DFT results

| Formula | Space group | Case | Method | Remark | Electron band mass [m_e] |
|---|---|---|---|---|---|
| triclinic GaS2 | P-1 | two-dimensional structure, 3 layers | vdW-DF-cx | - | 0.36 |
| Tl2MnSnBr6 | R-3 | - | LDA | doubtful | 0.90 |
| monoclinic BiSb3Se4Te2 | Cm | - | r2SCAN+rVV10 | - | 0.12 |
| Ag4Al3GaTe8 | P1 | - | r²SCAN | - | 0.15 |
| monoclinic HBiSe2O6 | Cc | - | rVV10 | - | 1.16 |
| trigonal CaMg2PBi | P3m1 | - | optPBE-vdW | doubtful | 0.14 |
| tetragonal AgZnCdAlS4 | I-4 | - | HSE06 | - | 0.21 |
| cubic NbCoGe | F-43m | - | PBEsol | - | 0.24 |
| orthorhombic ordered Mg0.5Hg0.5S | Pmn21 | - | mBEEF | - | 0.23 |
| orthorhombic SrMgZn2F8 | Cmmm | - | HISS | - | 0.54 |
| MgCd4Se2Te3 | R3m | - | r²SCAN | - | 0.12 |
| NbSe2Cl2 | P-1 | sheet, 1 layer | TASK | - | 1.29 |